DFT results

With OFR2, we obtain for Al2Cu3Y (Cmmm, orthorhombic) a volume of 15.4 Å³/atom.